First-principles data

We ran r2SCAN meta-GGA on Ag3InGeO5 [P-1] and found that its volume is 13.6 Å³/atom. When VO2F [P1] is calculated with r2SCAN meta-GGA, the volume is 11.7 Å³/atom. When Sr₂ZrSe₄ [P2/c] is calculated with r2SCAN meta-GGA, the volume is 28.7 Å³/atom. We ran DFT (PBEsol) on Ba₆Tc₅O₁₈ [R-3m] and found that its volume is 13.1 Å³/atom. We ran r2SCAN meta-GGA on HfWO₅ [P-1] and found that its volume is 13.0 Å³/atom. When Sc₃Ge₂ [Cmme] is calculated with r2SCAN meta-GGA, the volume is 20.0 Å³/atom. We ran r2SCAN meta-GGA on Cu₃MoO₃ [I4/mmm] and found that its volume is 12.9 Å³/atom. When Ga₃Ge₂ [Cmce] is calculated with r2SCAN meta-GGA, the volume is 20.5 Å³/atom.